Calculated properties

| Crystal | Symmetry | Method | Result |
|---|---|---|---|
| Sr2CuPdO4 | P21/m | DFT (r2SCAN) | V/N 14.7 Å³ per atom |
| hexagonal As1 H1 Hf1 | P6_3/mmc | DFT (PBE) | computed smallest direct gap 0.25 eV |